crystal, symmetry, functional, result
Pt5Ni, P4/mmm, r²SCAN + SOC, magnetocrystalline anisotropy energy per unit volume -1.71 MJ/m³; magnetocrystalline anisotropy energy -0.94 meV per magnetic atom
BaFe2AsP, I4mm, r²SCAN + SOC, magnetocrystalline anisotropy energy per unit volume 0.027 MJ/m³; magnetocrystalline anisotropy energy 0.0084 meV per magnetic atom
FeZr3C, Cmcm, r²SCAN + SOC, magnetocrystalline anisotropy energy per unit volume 0.38 MJ/m³
NiPd2Cu, R-3m, r²SCAN + SOC, magnetocrystalline anisotropy energy per unit volume 0.14 MJ/m³; magnetocrystalline anisotropy energy 0.047 meV per magnetic atom; magnetocrystalline anisotropy field μ₀H_A 1.3 T
YGdO2Te, I4mm, r²SCAN + SOC, magnetocrystalline anisotropy energy per unit volume 0.0037 MJ/m³; magnetocrystalline anisotropy energy 0.0022 meV per magnetic atom
FeZnGe4, I4/mcm, r²SCAN + SOC, magnetocrystalline anisotropy energy per unit volume 0.17 MJ/m³; magnetocrystalline anisotropy energy 0.098 meV per magnetic atom
InTiCo2, P4/mmm, r²SCAN + SOC, magnetocrystalline anisotropy energy per unit volume -0.88 MJ/m³; magnetocrystalline anisotropy energy -0.16 meV per magnetic atom
Ga2FeTa6, P-62m, r²SCAN + SOC, magnetocrystalline anisotropy energy per unit volume -0.093 MJ/m³; magnetocrystalline anisotropy energy -0.086 meV per magnetic atom